According to DFT-r2SCAN, Ca2TiZrO6 (P4/mmm) (at 4 GPa) has a (V − V0)/V0 of -2.105 %.
At the DFT-PBEsol level, 2H-CGe (under 1.5 GPa) shows a (V − V0)/V0 of -0.782 %.